formula	space group	system	method	remark	E_form [eV]
Mg2SnSiN4	I-4	neutral Si-on-Sn antisite, 32-atom cell, from the pure elements	PET-OMat-S (machine-learned potential)	-	-2.78
WRuIr2O8	No. 65	neutral Ir monovacancy, 24-atom cell, from the pure elements	GGA-PBE	-	0.53
half-Heusler titanium cobalt antimonide	No. 216	neutral Ti monovacancy, 24-atom cell, from the pure elements	GGA-PBE	-	3.66
w-boron monoarsenide	-	neutral H interstitial, 36-atom cell, As-rich	SCAN	doubtful: it includes the strain energy of another functional's geometry	2.25
Cd4MnS5	Cm	neutral Cd vacancy (site 1 of 4), 30-atom cell, from the pure elements	GGA-PBEsol	-	2.73
ordered Ta0.5Nb0.5C	No. 187	neutral Nb monovacancy, 32-atom cell, from the pure elements	PET-OMat-S (machine-learned potential)	-	3.92
ordered Hf0.75Ti0.25O2	No. 121	neutral O monovacancy (4-fold site), 24-atom cell, from the pure elements	GGA-PBE	doubtful: it includes the strain energy of another functional's geometry	5.54
wurtzite AlN	P63mc	neutral N vacancy, 36-atom cell, Al-rich	r²SCAN	doubtful: it includes the strain energy of another functional's geometry	3.51
RhNiAs	P4/nmm	neutral Ni vacancy, 24-atom cell, from the pure elements	r²SCAN	doubtful: it includes the strain energy of another functional's geometry	0.21
Ga2Al5P2As5	No. 8	neutral P-on-As antisite (site 4 of 5), 42-atom cell, from the pure elements	GGA-PBE	-	-0.24
ordered TiSi0.5Ge0.5	No. 10	neutral Ge monovacancy, 24-atom cell, from the pure elements	GGA-PBE	-	1.78
PdAuAg6	No. 123	neutral Ag-on-Au antisite, 32-atom cell, from the pure elements	PET-MAD-S 1.6 (machine-learned potential)	-	0.17
Mg2AgZn	Fm-3m	neutral Zn-on-Mg antisite, 32-atom cell, from the pure elements	r²SCAN	-	0.40
ordered Hf0.5Zr0.5O2	No. 7	neutral O monovacancy (site 4 of 4), 24-atom cell, from the pure elements	SevenNet-0 (machine-learned potential)	-	6.59
KPt2S3	No. 166	neutral Pt self-interstitial, 24-atom cell, from the pure elements	r²SCAN	-	0.86
TiTaNbC3	Pm	neutral Ti vacancy (site 2 of 2), 24-atom cell, from the pure elements	r²SCAN	doubtful: it includes the strain energy of another functional's geometry	6.09
In3GaSe3S	No. 156	neutral S monovacancy, 32-atom cell, from the pure elements	rVV10	-	2.47
M'-YTaO4	P2/c	neutral H interstitial, 24-atom cell, from the pure elements	GGA-PBE	-	2.24
In2Al2PAs3	No. 160	neutral In-on-P antisite, 32-atom cell, from the pure elements	PET-OMat-S (machine-learned potential)	-	2.24
MoSe2	-	neutral Se vacancy in a sheet, 36-atom cell, Se-rich	LDA	doubtful: it includes the strain energy of another functional's geometry	2.89
Si5C3	No. 1	neutral C-on-Si antisite (next to 3 C), 32-atom cell, C-rich	LDA	doubtful: it includes the strain energy of another functional's geometry	2.88
Ba2ZrHfO6	No. 123	neutral O monovacancy (next to 2 Zr), 30-atom cell, from the pure elements	LAK	doubtful: it includes the strain energy of another functional's geometry	7.08
ordered Ge0.5Si2.5N4	No. 82	neutral N monovacancy (next to 1 Ge and 2 Si), 28-atom cell, from the pure elements	GGA-PBEsol	-	4.29
Sc3TiN4	No. 221	neutral Sc monovacancy, 32-atom cell, from the pure elements	GGA-PBEsol	-	6.92